DFT results

We ran r²SCAN+D3(BJ) on C28H12F4N4O2S2 in P-1, No. 2 (remark: doubtful) and found that its hole effective mass (harmonic mean over directions) is 1.635 mₑ.
We ran r²SCAN on As1 B1 Ca1 O5 in P3_121, No. 152 (remark: doubtful) and found that its hole effective mass (harmonic mean over directions) is 1.466 mₑ.
We ran SCAN on an isolated sheet of Hg6 S3 Se2 Te1 (under an in-plane biaxial strain of +1.6%) and found that its hole effective mass (harmonic mean over directions) is 0.245 mₑ.
When Ba2 O4 Si1 in P2_1/m, No. 11 (biaxially strained by -3.6% in the (100) plane, cell otherwise fixed) is calculated with LDA (remark: doubtful), the hole effective mass (harmonic mean over directions) is 4.496 mₑ.
When As1 P3 S8 Sc4 Se8 in C2, No. 5 is calculated with r²SCAN, the hole effective mass (harmonic mean over directions) is 1.336 mₑ.
We ran GGA-PBEsol on Mg2 Se5 Te1 Zn4 in Cm, No. 8 (biaxially strained by +2% in the (100) plane, cell otherwise fixed) and found that its hole effective mass (harmonic mean over directions) is 0.308 mₑ, its ΔE vs. the undeformed cell is 7.167 meV atom⁻¹ and its average in-plane stress (σxx + σyy)/2 (tensile > 0) is 2.367 GPa.
When Ag2 Ba1 O3 Se1 Si1 in Cmm2, No. 35 (+1% isotropic strain within the (100) plane) is calculated with r²SCAN (remark: doubtful), the hole effective mass (harmonic mean over directions) is 1.279 mₑ.
We ran r²SCAN+rVV10 on S10 Sn4 Ti1 in P-3m1, No. 164 and found that its hole effective mass (harmonic mean over directions) is 1.445 mₑ.
When C26H34N4 in P-1, No. 2 (pressure: 1 GPa) is calculated with SCC-DFTB+LJ (tight binding) (remark: doubtful), the hole effective mass (harmonic mean over directions) is 4.984 mₑ.
We ran r²SCAN+D3(BJ) on Cl2 O1 S1 in P2_1/c, No. 14 (pressure: 2 GPa) (remark: doubtful) and found that its hole effective mass (harmonic mean over directions) is 3.234 mₑ.
When Ba4 P2 S1 in Fd-3m, No. 227 is calculated with GGA-PBEsol, the hole effective mass (harmonic mean over directions) is 1.626 mₑ, the Hill-averaged shear modulus GH is 5.68 GPa, the isotropic Young's modulus in the Voigt–Reuss–Hill (VRH) scheme is 16.06 GPa, the c11 is 33.82 GPa and the c12 is 28.91 GPa.
When Cd1 Pb1 Se2 in Pmmn, No. 59 is calculated with vdW-DF3-opt2 (remark: doubtful: the gap is so narrow that the bands may be inverted), the hole effective mass (harmonic mean over directions) is 0.220 mₑ.
We ran r²SCAN+D3(BJ) on C6H8O4 in P1, No. 1 (+3.6% isotropic strain within the (010) plane) (remark: doubtful) and found that its hole effective mass (harmonic mean over directions) is 4.713 mₑ.
We ran r²SCAN on O2 Sn1 in Fd-3m, No. 227 (shear strain of +4.5% between the [110] and [001] directions) (remark: doubtful) and found that its hole effective mass (harmonic mean over directions) is 3.247 mₑ.
We ran GLLB-SC on Ba2 Bi1 O6 Ta1 in C2/m, No. 12 (+1.5% isotropic strain within the (010) plane) (remark: doubtful) and found that its hole effective mass (harmonic mean over directions) is 0.482 mₑ.
When Ge2 Sb4 Se1 Te7 in Pm, No. 6 is calculated with r²SCAN+rVV10 (remark: doubtful: the gap is so narrow that the bands may be inverted), the hole effective mass (harmonic mean over directions) is 0.945 mₑ.